First-principles data

r2SCAN meta-GGA run on BaPtInSn₂ (space group No. 44), (001) in-plane biaxial strain of -1.6% (remark: without LO-TO splitting) finished: highest phonon wavenumber at q = 0 (without LO–TO splitting) = 175 cm-1